D019 Mg0.25Cd0.75; LDA; density of states within about 0.2 eV of the Fermi level: 0.282 states/eV per atom
ordered Sn0.5Ge0.5(10-10) surface (P6_3mc), 11.1-Å-thick slab passivated with hydrogen; PET-OMat-S (machine-learned potential); surface energy relative to the bulk and H2 molecules: 0.308 J/m²
GeNi2O4 (Fd-3m); PBE; density: 5.869 g/cm³; mean distance to the nearest neighbour: 1.887 Å; lattice constant a: 8.315 Å; mean distance from Ge to its 4 nearest neighbours: 1.813 Å; vs observed: a = 8.221 Å (spinel)
Sn2GeSi5 (Cm), neutral Sn vacancy (next to 1 Ge, 2 Si and 1 Sn), 32-atom cell, from the pure elements; r²SCAN; formation energy: 2.34 eV